Rh2AgGa2 in P4/mbm | optPBE-vdW (remark: doubtful: it includes the strain energy of another functional's geometry) | formation energy per atom: -0.4 eV per atom
rhombohedral Ba2PbSc4O9 in #166 | MACE-MPA-0+D3(BJ) (machine-learned potential) | formation energy per atom: -3.2 eV per atom
tetragonal Sc4Rh8Zn2CdGa in #139 | BEEF-vdW | formation energy per atom: -0.8 eV per atom
tetragonal CoPt4Zn in #123 | DFT-PBEsol | formation energy per atom: -0.2 eV per atom
RbTlIn2I2Cl2 in P2/m | mBEEF | formation energy per atom: -1.1 eV per atom
tetragonal LaAu4Ag2 in #139 | rev-vdW-DF2 (remark: doubtful: it includes the strain energy of another functional's geometry) | formation energy per atom: -0.4 eV per atom
rhombohedral Pt3PdSe8 in #166 | HSE06+D3(BJ) (remark: doubtful: it includes the strain energy of another functional's geometry) | formation energy per atom: -0.4 eV per atom
tetragonal SrCa3Cu2Sb2 in #115 | DFT-PBEsol | formation energy per atom: -0.5 eV per atom
monoclinic La3GaAl4O12 in #8 | WC (remark: doubtful: it includes the strain energy of another functional's geometry) | formation energy per atom: -3.2 eV per atom
hexagonal UHg2 in #191 | DFT (LDA) (remark: doubtful: it includes the strain energy of another functional's geometry) | formation energy per atom: 0.1 eV per atom; vs expt.: formation enthalpy = -3.9 kcal/mol
CoRu5Ni6Cu3 in P31m | DFT (r2SCAN) (remark: doubtful: it includes the strain energy of another functional's geometry) | formation energy per atom: 0.1 eV per atom
BaCaSb in P4/nmm | r2SCAN+SOC | formation energy per atom: -1.0 eV per atom
tetragonal Fe5Ir in #123 | hybrid DFT (HSE06) (remark: doubtful: it includes the strain energy of another functional's geometry) | formation energy per atom: -0.2 eV per atom
Nb2S in C2/m | PET-OMat-S (machine-learned potential) | formation energy per atom: -0.7 eV per atom
Li5SbO5 in C2/m | DFT-PBEsol | formation energy per atom: -2.0 eV per atom
hexagonal ZrNbRuC in #187 | hybrid DFT (HSE06) (remark: doubtful: it includes the strain energy of another functional's geometry) | formation energy per atom: -0.5 eV per atom
trigonal CoSb2O6 (cobalt(II) antimonate) in #162 | DFT (r2SCAN) (remark: not the ground state) | formation energy per atom: -1.5 eV per atom
Mg4SiGeO8 in F-43m | DFT-PBEsol | formation energy per atom: -2.6 eV per atom
monoclinic Pt4CoNiCu8 in #10 | PET-OMat-S (machine-learned potential) | formation energy per atom: 0.0 eV per atom
tetragonal ScTe (scandium monotelluride) in #129 | BEEF-vdW (remark: doubtful: it includes the strain energy of another functional's geometry) | formation energy per atom: -1.1 eV per atom
hexagonal Mg3YZn3 in #176 | DFT-PBEsol | formation energy per atom: -0.2 eV per atom
Zr5AlPb2 in I4/mcm | MACE-MPA-0 (machine-learned potential) | formation energy per atom: -0.4 eV per atom
monoclinic Sc2Pd2Ge in #15 | DFT (r2SCAN) | formation energy per atom: -0.9 eV per atom
monoclinic BaCuBiTe3 in #11 | r2SCAN+SOC (remark: doubtful: it includes the strain energy of another functional's geometry) | formation energy per atom: -0.8 eV per atom